Simulation summary

At the a calculation of effective masses (r²SCAN on HSE06+D3's structure, without spin-orbit coupling) level, InTeCl in Pnma shows an average hole effective mass of 0.91 m_0, an electron effective mass for density of states calculations of 0.26 m_0, a lightest principal electron mass of 0.20 m_0, an effective electron mass m$_n$* in the direction of largest mass of 0.33 m_0, a CB to CB+1 separation ΔE at the CBM k-point of 0.66 eV and a valence-band DOS effective mass of 2.21 m_0.